- reaction Rh(acac)3* → Rh(CH3C(O)CHC(CH2)O)(acac)2* + H* on Rh(111) precovered with 0.6 acac per nm², 1.57 nm² cell, acac: acetylacetonate: rev-vdW-DF2 (remark: this method missed its lab check on clean surfaces' barriers) activation energy from the adsorbed reactant 0.37 eV, ETS(covered) − ETS(clean), both relative to the gas phase -0.07 eV
- reaction Ni(Cp)* → Ni(cyclo[CCHCHCHCH])* + H* on Ni/Si-terminated NiSi(111): harmonic transition-state theory on rev-vdW-DF2 (remark: this method missed its lab check on barriers; a much lower path may exist) log10 of the forward rate constant in s⁻¹ at 200 °C -2.7, log10 of the forward rate constant in s⁻¹ at 300 °C -0.2, log10 of the forward rate constant in s⁻¹ at 400 °C 1.7, log10 of the reverse rate constant in s⁻¹ at 300 °C, per site at unit coverages -1.5
- alpha-Ga2O3 [R-3c], N on O's site, charge -1, no free-carrier scattering, 1e20 defects/cm³, averaged over directions: r²SCAN + T-matrix and Boltzmann transport (remark: this method missed its lab check on dopants that give free carriers; the defect's scattering is probably a little low) κL (300 K, defect IFC perturbation only) 16.0 W/(m·K)
- amorphous HfO2 with 6.7 OH per nm², Cl atom (in Cl3Hf; bonded to Hf, and to Hf of the surface) of the adsorbed product of the step O-H* + HfCl4 → O-HfCl3* + HCl, coverage 0.84 per nm²: HSE06 ΔSCF on r²SCAN+rVV10 geometries (remark: its lab check passed, but had no case like this; one small patch, and a learned potential made the glass; the product may have lower forms) EB(Cl 2p3/2) (adsorbate-free surface E_vac = 0, calibrated to one experimental line) 203.29 eV
- the reaction Al(CH3)2Cl2* → Al(CH3)2Cl* + Cl* on Al-terminated RuAl(100): rev-vdW-DF2 (remark: this method missed its lab check) activation energy from the adsorbed reactant 0.04 eV
- HfO2 on In3GaZn2O8 (both amorphous), mean line of the regular Ga atoms inside the amorphous In3GaZn2O8 in a stack: r²SCAN ΔSCF on HSE06 geometries (remark: one small model of the interface) Ga 2p core-electron binding energy shift (ΔCEBE) from gas-phase GaCl3 (vacuum-level reference) to the solid (amorphous In3GaZn2O8 VBM reference) -10.46 eV
- α-cristobalite SiO2(101) with a single-silanol density of 4.9 nm⁻², band of the Mo-N stretch of N bonded to two C and Mo (mixed with the rock of CH3 bonded to C; skeletal bend at Mo bonded to three N and O; one mode per cell) at the reacting site after the step O-H* + Mo(NtBu)2(NMe2)2 → O-Mo(NtBu)2(NMe2)* + HNMe2, 1.6 nm² per periodic cell: rev-vdW-DF2 (remark: not checked against measurements; the product may have lower forms) absolute IR intensity A per cell (E-field perpendicular to the surface) 0.0 km/mol
- Hf0.5Zr0.5O2:(Mg,W) in the polar Pca2₁ phase, on 3.12% and 3.12% of cation sites respectively, mechanically free, single Hf15Zr15MgWO64 SQS, monodomain, long axis as 1, polarization as 3, sign of P taken from the fluorite reference: hybrid DFT (HSE06) (remark: not checked against measurements) elastic constant C44 90 GPa, elastic constant C55 78 GPa, elastic constant C66 119 GPa
- an intermediate of the gas-phase ligand exchange Al(CH3)2Cl + AlH3 → AlH(CH3)2 + AlH2Cl, singlet, with both the old and the new bonds: r²SCAN-D4//ωB97X-D3(BJ) (remark: not checked against measurements) enthalpy at 298 K with respect to the infinitely separated reactants -140.2 kJ/mol
- amorphous multicomponent oxide with In, Ga and Zn cations in a mole ratio of 2:1:1, O atom (bonded to 2 In and 1 Ga at 1.87 to 2.23 Å), undefected host, quenched structure no. 1: DFT (r2SCAN) (remark: such values missed their lab check; a learned potential made the glass) ¹⁷O quadrupole coupling constant (C_Q) 4.18 MHz, ηQ 0.34
- unmodified copper (111), ordered monolayer of C6H6O (R-OH → RO* + ½ H2, R = phenyl), 4.55 molecules/nm², 2 per cell: optB88-vdW on rev-vdW-DF2 geometries (remark: not checked against measurements) SAM formation energy per molecule vs the unfunctionalized surface and gas-phase precursor (negative if exothermic) -0.74 eV
- MgO [Fm-3m], Au on Mg's site, charge -1, no free-carrier scattering: r²SCAN + T-matrix and Boltzmann transport (remark: this method missed its lab check on dopants that give free carriers; the defect's scattering is probably a little low; may not be converged in the phonon mesh) threshold defect concentration (10% decrease in lattice thermal conductivity κ_lat, 300 K) 1.9e+19 cm⁻³, threshold defect concentration (50% decrease in lattice thermal conductivity κ_lat, 300 K) 2.4e+20 cm⁻³
- gaseous In(SH), name: (sulfanyl)indium: ωB97M-V without VV10//ωB97X-D3(BJ) (remark: not checked against measurements) mean static electronic polarizability volume α′ 10.5 Å^3
- c-silicon, complex formed by an O interstitial and B at a substitutional site (O_i–B_Si), lowest-energy structure taken separately for each charge: hybrid DFT (HSE06) min eig(Pij), elastic dipole tensor, q = -1, EF − E_VBM = 0 (positive for expansion) -9.2 eV, middle principal elastic dipole moment at charge -1, Fermi level at VBM (sign convention: positive expands the crystal) -8.5 eV, largest principal elastic dipole component, q = -1, Fermi level referenced to and set at the VBM (positive sign for lattice dilation) 6.4 eV
- molybdenum disilicide [No. 139], Re replacing Si (Re_Si): DFT (PBEsol) local magnetic moment of the Re defect atom, positive when parallel to the cell's total moment 0.65 Bohr magnetons
- gas-phase dissociation YMeCl2 → YMeCl + Cl: r²SCAN-D4//ωB97X-D3(BJ) (remark: not checked against measurements) bond cleavage energy at 0 K 5.32 eV
- the reaction Mo((CH3)3CN)2(N(CH3)2)2(NH2)* → Mo((CH3)3CN)2(N(CH3)2)2* + NH2* on Mo/N-terminated β-Mo2N(001): optB88-vdW//rev-vdW-DF2 (remark: the same calculation in rev-vdW-DF2 missed its lab check) activation energy from the adsorbed reactant 0.37 eV
- initially bare anatase TiO2(101), after adsorbing 5.2 HF per nm², 1.16 nm² cell: HSE06//r²SCAN+rVV10 HOMO level of the slab relative to vacuum -8.67 eV, conduction band minimum of the slab relative to vacuum -4.80 eV
- gas-phase ion-pair formation e⁻ + SiEt2Cl → SiEt2⁺ + Cl⁻ + e⁻: PBE0-D3(BJ)//ωB97X-D3(BJ) (remark: not checked against measurements) Eth (thermochemical, 0 K) 7.77 eV
- Ru(dmpd)2 adsorbed on Ru(10-15), dmpd: 2,4-dimethylpentadienyl: detailed balance with unit sticking on optB88-vdW//rev-vdW-DF2 (remark: the same calculation in rev-vdW-DF2 missed its lab check on binding energies; some starts fell apart, so it may be short-lived) log10(k_des/s⁻¹) at 200 °C -30.7, log10(k_des/s⁻¹) at 300 °C -22.2, log10(k_des/s⁻¹) at 400 °C -16.3
- isolated neutral Ne–Tc diatomic system, state: lowest found, energy reference: free atoms: scalar-relativistic MP2 (remark: not checked against measurements) V(r = 1.3 Å) 19.95 eV, V(r = 1.4 Å) 13.22 eV, V(r = 1.5 Å) 9.077 eV, V(r = 1.6 Å) 6.342 eV, V(r = 1.8 Å) 2.940 eV, V(r = 2 Å) 1.504 eV
- amorphous multicomponent oxide with In, Ga and Zn cations in a mole ratio of 2:1:2, O atom (bonded to 1 In, 1 Ga and 1 Zn at 1.80 to 2.08 Å), undefected host, quenched structure no. 2: HSE06 on r²SCAN geometries (remark: such values missed their lab check; a learned potential made the glass) ¹⁷O quadrupole coupling constant (C_Q) -5.77 MHz
- nickel disilicide, [11-2]-oriented open step edge on the (111) face, CaF2-type, unreconstructed vicinal (132), 7.6 Å wide terraces terminated by a complete Si-Ni-Si trilayer, monolayer-high step, lowest-energy edge (PBEsol, midpoint of the chemical potential range), stoichiometric, least coordinated atom Si (CN = 5), at the Si site with CN = 5 within 2.80 Å: DFT (PBEsol) outward displacement from the bulk position normal to the vicinal surface -0.10 Å, mean bond strain with respect to the bulk crystal -2.5 %
- Si(OEt)4 adsorbed on bare InP(110), coverage 0.68 per nm², intact: r²SCAN+rVV10 net atoms-in-molecules (Bader) charge on the adsorbate -0.04 e, VL shift upon adsorption -1.17 eV
- antipolar o-HfO2 (Pbca) with 6.25% Sc cation substitution compensated by 1.56% vacancies on the O sublattice, unstressed, disorder represented by a single Hf30Sc2O63 quasirandom cell: DFT (PBEsol) (remark: not checked against measurements) smallest of the three pseudocubic lattice parameters 4.992 Å, pseudocubic lattice parameter bpc, with apc ≤ bpc ≤ cpc 5.057 Å, longest pseudocubic lattice constant 5.212 Å
- NH3/α-Al2O3(0001) adsorption system, fluorinated surface with 15.3 bridging fluorine atoms/nm², molecular adsorption, coverage 0.73 nm⁻²: RPBE-D3//r²SCAN+rVV10 (remark: not checked against measurements) adsorbate binding energy Eb (more negative = stronger binding) -0.13 eV
- gaseous ZrCp2Cl2, name: dichlorobis(cyclopentadienyl)zirconium: PBE0-D3(BJ)//ωB97X-D3(BJ) (remark: not checked against measurements) IP_vert 8.43 eV, adiabatic ionisation energy 8.19 eV, vertical electron affinity (VEA) 0.48 eV, electron affinity (adiabatic) 0.92 eV, E(neutral) − E(anion) at the anion's equilibrium geometry 1.16 eV
- amorphous In-Ga oxide (In:Ga = 2:1), In atom (neighbours O at 2.11, 2.19, 2.21, 2.23, 2.25, 2.28 and 2.51 Å; nearest metal Ga at 3.02 Å; 3.18 Å from the defect) at interstitial H (charge 0; as H on metal; nearest metals In at 2.1 Å, Ga at 2.7 Å, In at 2.8 Å, In at 3.2 Å and Ga at 3.2 Å): HSE06 on r²SCAN geometries (remark: a learned potential made the glass; the structure isn't a minimum in HSE06; this method's Ga and In couplings were 30 to 70% too small in two measured radicals; the isotropic part lacks core polarization; this form is never the stable one in HSE06) ¹¹⁵In isotropic hyperfine coupling constant -29.3 MHz, principal ¹¹⁵In hyperfine coupling constant of least magnitude -28.8 MHz, ¹¹⁵In hyperfine coupling tensor principal component (intermediate in magnitude) -29.3 MHz, strongest principal hyperfine coupling to the indium-115 nucleus -29.8 MHz
- a-In2O3, O atom (bonded to 4 In; 2.48 Å from the defect) at an O vacancy (charge +2; the missing O was bonded to 4 In; nearest metals In at 2.0 Å, In at 2.4 Å, In at 2.5 Å, In at 2.7 Å and In at 3.2 Å): HSE06 on r²SCAN geometries (remark: such values missed their lab check; a learned potential made the glass; includes a lasting rearrangement of the glass; the sign means little, as η is near 1) ¹⁷O quadrupole coupling constant (C_Q) -1.08 MHz
- zinc blende gallium arsenide, P replacing Ga (P_Ga), charge +1, spin 1/2, about C3v symmetry, nucleus: Ga with 4 As at 2.44 to 2.49 Å, 2.49 Å from the atom with the most spin, mean of 3 alike: DD-PBE0 on HSE06 geometries local spin population from Voronoi analysis 0.005 electrons
- a-InGaO (In:Ga = 1:1), Ga atom (neighbours O at 1.89, 1.93, 1.95, 2.07 and 2.31 Å; H at 1.70 Å; nearest metal In at 3.21 Å; 1.7 Å from the defect) at interstitial H (charge -1; as H on metal; nearest metals Ga at 1.7 Å, In at 2.0 Å, Ga at 2.7 Å, In at 3.3 Å and In at 3.3 Å): HSE06 ΔSCF on r²SCAN geometries (remark: not checked against measurements; a learned potential made the glass; usually not the lowest form at this charge; without the cell's charged background, about 0.2 eV higher per unit of positive charge) Ga 2p XPS binding energy shift vs. the mean over Ga atoms in the defect-free film -0.40 eV
- monoclinic zirconium dioxide [No. 14], complex formed by a H interstitial and a vacancy on the O sublattice (H_i–V_O), charge 0, at a 3-fold site of O, C1 symmetry, local vibrational mode: the highest of 2: RPBE at r²SCAN's lattice (remark: the H fills the vacancy) wave number within the harmonic approximation 1386 cm^-1